Calculated properties

Task: estimate the r2SCAN+rVV10 result for a Ge atom (bonded to 2 Cl) of gaseous germanium dichloride (GeCl2) (isolated molecule).
Answer: length of the Ge–Cl bond 2.18 Å

Q: What does TASK on r2SCAN geometries give for heavily doped InAs (F-43m) with 3.12% substitution of In by C ([C] = 5.6×10²⁰ cm⁻³) (ordered doping with neutral centers, lattice parameters constrained to undoped r2SCAN+rVV10 values, excluding spin-orbit coupling) (remark: not checked against measurements; its carriers are neither clearly free nor bound)?
A: The host-core-aligned shift of the valence band maximum (VBM) with doping is -0.024 eV, the valence-band-edge spectral weight after doping is 94 % and the carbon character of the valence band edge is 0.3 %.

Task: estimate the CCSD(T)//ωB97X-D3(BJ) result for CF → C + F (gas phase) (remark: not checked against measurements).
Answer: BDE at 0 K 5.60 eV

Task: estimate the scalar-relativistic r2SCAN result for a free pair of neutral silver and iodine atoms (lowest state found, E(AB) − E(A) − E(B)) (remark: not checked against measurements).
Answer: interaction energy ΔE_int at 0.35 Å 9223.7 eV, interaction energy ΔE_int at 0.4 Å 6408.1 eV, interaction energy ΔE_int at 0.45 Å 4650.4 eV, interaction energy ΔE_int at 0.5 Å 3456.9 eV, interaction energy ΔE_int at 0.6 Å 1962.4 eV and interaction energy ΔE_int at 0.7 Å 1138.4 eV

Task: estimate the ωB97M-V/SMD//B3LYP-D4 result for the aqueous cleavage of the Zn-O bond of Zn(OH)(H2O)2-OSn(OH)3 (a cluster model of an oxide of In, Ga, Zn or Sn, such as IGZO or ITO) by OH⁻ (3 further explicit waters, etchant at 1 mol/L, hydrolysis) (remark: this method missed its lab check; includes the metal's uptake of water; the metal may hold too few waters; forms with a further bridge, which can be much lower, were left out).
Answer: G(reactant complex) − G(separated reactants) at 25 °C -126.8 kJ mol⁻¹, G(TS) − ΣG(isolated reactants) for Zn–O bond cleavage at 25 °C -67.1 kJ mol⁻¹ and G(product complex) − G(separated reactants) at 25 °C -78.1 kJ mol⁻¹

Task: estimate the HSE06+rVV10 on r2SCAN+rVV10 geometries result for one Rh atom on free-standing pristine monolayer GaS (remark: not checked against measurements; may not be converged; a trap on the path costs more to leave).
Answer: energy barrier for passing through the monolayer from the landing site 0.34 eV

Q: What does HSE06 hybrid DFT give for a substitutional Sb impurity at the Nb site (SbNb) in ζ-niobia (remark: this charge state isn't settled)?
A: The minimum Sb–O interatomic distance in charge state +2 is 1.88 Å, the off-centre displacement of the Sb atom at charge +2 is 0.18 Å, the minimum Sb–O interatomic distance in charge state +1 is 1.94 Å, the off-centre displacement of the Sb atom at charge +1 is 0.23 Å, the minimum Sb–O interatomic distance in charge state 0 is 1.91 Å and the off-centre displacement of the Sb atom at charge 0 is 0.14 Å.

Q: What does LAK on r2SCAN geometries give for an In atom (bonded to 4 O at 2.01 to 2.10 Å) in amorphous InGaZnO4 of low density (4.75 g/cm³) (defect-free, quenched sample 8) (remark: such values missed their lab check, which had only other elements; a learned potential made the glass)?
A: The nuclear quadrupole interaction constant C_Q(¹¹⁵In) is -113 MHz.

Q: What does r2SCAN meta-GGA give for boron-doped wurtzite Al₀.₆₇Sc₀.₃₃N (8.33% of cation sites) ((0001) thin film, in-plane biaxial strain -3%, one Al₂₈Sc₁₆B₄N₄₈ quasirandom supercell, homogeneous ferroelectric switching along the path through the planar h-BN-like configuration) (remark: the same calculation in r2SCAN+rVV10 missed its lab check; real films switch at far lower fields)?
A: The intrinsic coercive field for forward switching, from the steepest slope of the energy path is 32.9 MV/cm and the backward intrinsic coercive field (maximum-slope estimate from the switching path) is 30.9 MV/cm.

Q: What does HSE06 hybrid DFT give for H interstitial in amorphous In-Ga-Zn-O (In:Ga:Zn = 1:2:1) (number of atoms: 171, sample index: 6) (remark: a learned potential made the glass; the activation energy is too high, to judge by measurements)?
A: The E_m (long-range, from the deepest site), q = +1 is 1.32 eV.

Task: estimate the HISS result for Hf substituting for Zn, with H added, near the a-Al₂O₃/a-InGaZn₄O₇ interface (z = 2.3 Å into amorphous InGaZn₄O₇, with z = 0 at interface 1) (remark: one site in one model; not checked against measurements).
Answer: E_b(H) at constant q = +2 (vs. free H atom, E_b > 0 means bound) 1.92 eV, binding energy of H relative to a free H atom (positive if bound), Fermi level at the VBM of amorphous InGaZn₄O₇ 5.13 eV, energy released on binding a free H atom, with the Fermi level at mid-gap of amorphous InGaZn₄O₇ 3.43 eV and energy required to remove the H atom to a free atom, with the Fermi level at the CBM of amorphous InGaZn₄O₇ 3.03 eV

Q: What does ωB97M-V//ωB97X-D3(BJ) give for the gas-phase dissociation n-C3F7I⁻ → n-C3F7 + I⁻ (parent molecule: heptafluoro-1-iodopropane) (remark: not checked against measurements)?
A: The dissociation energy D_0 is 0.68 eV.

Q: What does PBE0-D3(BJ)//ωB97X-D3(BJ) give for the gas-phase dissociative ionization e⁻ + SnH2Ph → SnHPh + H⁺ + 2 e⁻ (remark: not checked against measurements)?
A: The thermochemical onset at 0 K is 15.54 eV.

Task: estimate the RPBE//rev-vdW-DF2 result for Cl–H bond cleavage in adsorbed HCl, leaving Cl* and H*, on NiSi₂(111) with Si termination (remark: not checked against measurements).
Answer: reaction energy with each species adsorbed separately -1.24 eV

Q: What does PBEsol on r2SCAN+rVV10 geometries give for Bi in place of Ba at the 180° domain wall on (100) in tetragonal BaTiO3 (with a and b clamped to SrTiO3, charge +1, defect at (0, 0, 0) of the non-polar parent's cell, one defect per 65 Å² of wall, wall moving held flat) (remark: not checked against measurements)?
A: The intrinsic domain-wall motion barrier (no defect) for the same wall area is 0.307 eV.

Task: estimate the transition-state theory on rev-vdW-DF2//r2SCAN+rVV10 result for Hf(NO3)4 adsorbed on a full inhibitor layer of (dimethylamino)trimethylsilane (bound by SiMe3(NMe2) + H* → SiC3H9* + C2H7N; 2.8 per nm²) on a-SiO₂ with a surface OH coverage of 4.1 per nm² (lateral cell area 1.45 nm², under 10 Pa of gas) (remark: not checked against measurements; one patch of a glass that a learned potential made; the slab has a lower form; with estimated vibrations).
Answer: base-10 logarithm of the equilibrium fractional coverage of the intact adsorbate at 250 °C, without reactions -9.2